| Formula | Symmetry | Functional | Result |
|---|---|---|---|
| K3AgO2 | Pnnm | r2SCAN shifted to the HSE06 gap | refractive index at long wavelengths 1.80; electronic permittivity 3.26; refractive index at 589 nm 1.87; birefringence at long wavelengths 0.056; birefringence at 589 nm 0.064; Abbe number 15 |
| La<sub>3</sub>Si<sub>6</sub>N<sub>11</sub> | #100 | r2SCAN shifted to the HSE06 gap | refractive index at long wavelengths 2.19; electronic permittivity 4.80; refractive index at 589 nm 2.25; birefringence at long wavelengths 0.058; birefringence at 589 nm 0.062; Abbe number 30 |
| Mn<sub>7</sub>FeO<sub>10</sub>Cl<sub>3</sub> | #225 | r2SCAN+U shifted to the HSE06 gap | refractive index at long wavelengths 2.13; electronic permittivity 4.52; refractive index at 589 nm 2.23; Abbe number 13; onset of direct absorption at 1 per μm 3.03 eV; computed onset above band gap 0.10 eV |
| Na4LiFeF8 | Cmmm | r2SCAN+U shifted to the HSE06 gap | refractive index at long wavelengths 1.36; electronic permittivity 1.85; refractive index at 589 nm 1.37; birefringence at long wavelengths 0.017; birefringence at 589 nm 0.018; Abbe number 60 |
| K<sub>3</sub>HF<sub>2</sub> | #71 | r2SCAN shifted to the HSE06 gap | refractive index at long wavelengths 1.46; electronic permittivity 2.14; refractive index at 589 nm 1.48; birefringence at long wavelengths 0.001; birefringence at 589 nm 0.001; Abbe number 40 |
| Rb<sub>3</sub>Li<sub>2</sub>TiF<sub>9</sub> | #164 | r2SCAN shifted to the HSE06 gap | refractive index at long wavelengths 1.49; electronic permittivity 2.21; refractive index at 589 nm 1.50; birefringence at long wavelengths 0.005; birefringence at 589 nm 0.006; Abbe number 68 |
| KSrMnCl<sub>6</sub> | #15 | r2SCAN+U+rVV10 shifted to the HSE06 gap | refractive index at long wavelengths 1.74; electronic permittivity 3.01; refractive index at 589 nm 1.80; birefringence at long wavelengths 0.147; birefringence at 589 nm 0.243; onset of direct absorption at 1 per μm 1.88 eV |
| natrochalcite-type Co2H3Mo2NaO10 | - | r2SCAN+U shifted to the HSE06 gap | refractive index at long wavelengths 1.98; electronic permittivity 3.92; refractive index at 589 nm 2.04; birefringence at long wavelengths 0.103; birefringence at 589 nm 0.114; Abbe number 24 |
| U2O3Cl4 | C2/m | r2SCAN+rVV10 shifted to the HSE06 gap | refractive index at long wavelengths 1.95; electronic permittivity 3.80; refractive index at 589 nm 2.00; birefringence at long wavelengths 0.128; birefringence at 589 nm 0.149; Abbe number 25 |
| potassium tetrachloridoferrate(III) | #52 | r2SCAN+U+rVV10 shifted to the HSE06 gap | refractive index at long wavelengths 1.74; electronic permittivity 3.01; refractive index at 589 nm 1.79; birefringence at long wavelengths 0.020; birefringence at 589 nm 0.025; Abbe number 16 |
| Ba<sub>3</sub>Hf<sub>2</sub>TiO<sub>9</sub> | #164 | r2SCAN shifted to the HSE06 gap | refractive index at long wavelengths 2.09; electronic permittivity 4.39; refractive index at 589 nm 2.14; birefringence at long wavelengths 0.001; birefringence at 589 nm 0.001; Abbe number 30 |
| MgGa<sub>2</sub>F<sub>6</sub> | #15 | r2SCAN shifted to the HSE06 gap | refractive index at long wavelengths 1.50; electronic permittivity 2.24; refractive index at 589 nm 1.51; birefringence at long wavelengths 0.028; birefringence at 589 nm 0.034; Abbe number 40 |
| Ba<sub>2</sub>CaAmO<sub>6</sub> | #14 | r2SCAN shifted to the HSE06 gap | refractive index at long wavelengths 2.08; electronic permittivity 4.34; refractive index at 589 nm 2.22; birefringence at long wavelengths 0.051; birefringence at 589 nm 0.063; onset of direct absorption at 1 per μm 2.40 eV |
| RbAg<sub>2</sub>AsS<sub>4</sub> | #23 | r2SCAN+rVV10 shifted to the HSE06 gap | refractive index at long wavelengths 2.37; electronic permittivity 5.62; refractive index at 589 nm 2.54; birefringence at long wavelengths 0.144; birefringence at 589 nm 0.188; onset of direct absorption at 1 per μm 2.66 eV |
| lithium hexachloroiridate(IV) | #58 | r2SCAN shifted to the HSE06 gap | refractive index at long wavelengths 2.23; electronic permittivity 4.99; refractive index at 589 nm 1.85; birefringence at long wavelengths 0.257; birefringence at 589 nm 0.599; onset of direct absorption at 1 per μm 1.43 eV |
| Rb<sub>2</sub>TaBr<sub>5</sub>Cl | #107 | r2SCAN+rVV10 shifted to the HSE06 gap | refractive index at long wavelengths 1.92; electronic permittivity 3.68; refractive index at 589 nm 1.99; birefringence at long wavelengths 0.025; birefringence at 589 nm 0.018; onset of direct absorption at 1 per μm 1.63 eV |